First-principles data

Hf4NbMo (Cmmm)
functional: r²SCAN+D3(BJ)-ATM
density of states within about 0.4 eV of the Fermi level: 1.028 states/eV per atom
energy of mixing from Hf5Mo and Nb5Mo in the Cmmm structure: 77.96 meV/atom